- Cu5AgZnO8 (Immm, no. 71): MACE-MPA-0 (machine-learned potential) bulk elastic modulus 121 GPa
- SrIrRhO6 (P312): MACE-MPA-0 (machine-learned potential) bulk elastic modulus 80 GPa
- ScHfIr2 (Immm, no. 71): GGA-PBEsol bulk elastic modulus 203 GPa
- Mg4VN4 (P-43m): PET-OMat-S (machine-learned potential) bulk elastic modulus 126 GPa